A Ga atom (bonded to 1 O at 1.84 Å and 3 N at 1.93 to 1.95 Å; 1.1 Å into the Al0.25Ga0.75N from the interface at the Ga face (0001) of Al0.25Ga0.75N) in a stack of Al2O3-covered Al0.25Ga0.75N(0001) was studied in hybrid DFT (HSE06) (remark: one small model of the interface; the glass has partly ordered), where its IAO partial charge on Ga in the ground state equals 0.91 e.
A Ga atom (bonded to 5 O at 1.82 to 1.99 Å; 2.0 Å into the β-Ga2O3 from the interface) in a stack of amorphous SiO2 on β-Ga2O3(001) was studied in hybrid DFT (HSE06) (remark: one small model of the interface), where its IAO partial charge on Ga in the ground state equals 1.14 e.